We ran vdW-DF-cx on marcasite-type PtBi2(001) (10.4 Å thick layer) and found that its work function is 4.32 eV.
When rhombohedral Nb2Mn3Ge (space group R-3m, No. 166) is calculated with PET-OMat-S (machine-learned potential), the bulk elastic modulus is 154 GPa.
When monoclinic Nb2S(100) (space group C2/m, No. 12) (6.8 Å thick layer) is calculated with r²SCAN+SOC (remark: doubtful: it includes the strain energy of another functional's geometry), the γ_surf is 1.10 J/m².
We ran LDA on tetragonal TaNb2W3(110) (space group P4/mmm, No. 123) (6.8 Å thick layer) and found that its work function is 4.61 eV.
When Se_{Si} in β-K2SO4-type Ba2SiO4 (1 out of 4) is calculated with HSE06, the calculated widest DOS gap near the Fermi level EF is 4.312 eV and the calculated E_LUMO − E_HOMO is 4.312 eV.
When the (110) surface of MgIr4 (space group I4/m) (4.3 Å film) is calculated with LDA (remark: doubtful: it includes the strain energy of another functional's geometry), the γ_surf is 3.49 J/m².
We ran PBEsol on Ag substituting for In in Ta3In (space group Pm-3n) (1 in 8) and found that its DOS near EF (about ±0.4 eV) is 1.206 states/eV per atom.
When cubic TaW(110) (space group Fd-3m, No. 227) (6.8 Å thick layer) is calculated with r²SCAN, the work function is 4.82 eV.
We ran r²SCAN+D4 on cubic Ca3InO (space group Pm-3m, No. 221) and found that its DOS near EF (about ±0.4 eV) is 0.507 states/eV per atom.
When the (110) surface of Ru2PtNiAl4 (space group P4mm) (10.6 Å film) is calculated with HSE06, the work function is 4.90 eV.
When O_{i}⁰ in half-Heusler GdNiBi (24-atom supercell, referenced to the pure elements) is calculated with HSE06 (remark: doubtful: it includes the strain energy of another functional's geometry), the defect formation enthalpy ΔHf is -1.11 eV.
When Si_{Sb} (next to 3 Al and 1 Ga) in triclinic Ga6AlAs5Sb2 (space group P1, No. 1) (1 out of 6) is calculated with r²SCAN, the a-axis lattice constant is 4.076 Å, the unit cell dimension b is 4.076 Å, the c is 23.63 Å, the mean dopant-site bond length (CN = 4) is 2.397 Å and the change in average atomic volume is -1.531 %.
When a neutral F vacancy (next to 1 Al) in Na2MgAlF7 (space group Imma) (44-atom cell) is calculated with GW (G0W0 from r²SCAN), the calculated widest DOS gap near the Fermi level EF is 6.478 eV and the calculated E_LUMO − E_HOMO is 3.709 eV.
When a (11-20) film of LaNiSi2 (about 8 Å thick (on the ordered crystal's own axes)) is calculated with HSE06, the DOS near EF (about ±0.2 eV) is 0.250 states/eV per atom.
We ran LDA on cubic CdPo(110) (space group F-43m, No. 216) (11.8 Å thick layer) and found that its VBM depth below vacuum is 5.07 eV.
When a sheet of In8TeS2Se5 is calculated with r²SCAN (remark: doubtful), the electron affinity χ is 4.19 eV.
We ran PBEsol on a vanadium-on-tungsten substitution (next to 8 W) in tetragonal NbW3Mo2 (space group P4/mmm, No. 123) (1 out of 12) and found that its substitutional energy is -0.30 eV.
When tetragonal Pt2Co2SiGe (space group P4mm, No. 99) is calculated with r²SCAN, the a-axis lattice constant is 3.592 Å and the c is 6.125 Å.
When tetragonal Ca5Sn2Sb (space group I4/mcm, No. 140) is calculated with MS-B86bl, the DOS near EF (about ±0.4 eV) is 0.305 states/eV per atom.
We ran r²SCAN on cubic AgAt(110) (space group F-43m, No. 216) (14.1 Å thick layer) and found that its γ_surf is 0.07 J/m².
We ran r²SCAN on a neutral In vacancy (site 5 of 7) in In7N2PAs4 (space group Imm2) (28-atom cell) (remark: doubtful) and found that its net spin magnetisation per cell is 0.469 Bohr magnetons and its largest on-site spin moment is 0.121 Bohr magnetons.
We ran PET-OMAD-S (machine-learned potential) on the (001) surface of CaIrGaAl (space group C2/m) (14.2 Å film) and found that its γ_surf is 1.01 J/m².
We ran r²SCAN on Sb_{Hg} in tetragonal CsLiHgTe2 (space group I-4m2, No. 119) (1 out of 5) and found that its net spin magnetisation per cell is 1 Bohr magnetons and its largest on-site spin moment is 0.256 Bohr magnetons.
We ran PBEsol on the (010) surface of ThTlTe2Br (space group P21/m) (8.9 Å film) and found that its VBM depth below vacuum is 5.24 eV.
When V_{Hg}⁰ in trigonal LaPdHg (space group P31m, No. 157) (27-atom supercell, referenced to the pure elements) is calculated with PET-OMat-S (machine-learned potential), the defect formation enthalpy ΔHf is 1.53 eV.
We ran EAM (force field) on tetragonal Ti4WCo3(110) (space group P4/mmm, No. 123) (6.4 Å thick layer) and found that its γ_surf is 1.77 J/m².
We ran GAM on tetragonal Rb2ZrCl4Br2 (space group I4/m, No. 87) (remark: doubtful) and found that its directionally averaged hole effective mass (harmonic mean) is 2.495 m₀.
When tetragonal Sc2Pd9Te (space group P4/mmm, No. 123) is calculated with rVV10, the ΔEf is -0.60 eV atom⁻¹.
When a 2D sheet of VPt3S2Se6 is calculated with HISS, the calculated widest DOS gap near the Fermi level EF is 1.458 eV, the calculated E_LUMO − E_HOMO is 1.458 eV and the largest on-site spin moment is 1.304 Bohr magnetons.
When a slab model of the (100) surface of La2Ru2Ga2C (with a thickness of about 13 Å, orientation given in the ordered crystal's own axes) is calculated with WC, the DOS near EF (about ±0.2 eV) is 0.637 states/eV per atom.
We ran r²SCAN+D3(BJ)+SOC on the (10-10) surface of Sr2AsCl (space group R-3m) (7.7 Å film) and found that its work function is 3.09 eV.
When Sc4Nb6Ge5As (space group Amm2) (far pair) is calculated with r²SCAN+rVV10, the DOS near EF (about ±0.4 eV) is 0.498 states/eV per atom and the E_int of the pair (< 0 for attraction) is 0.001 eV.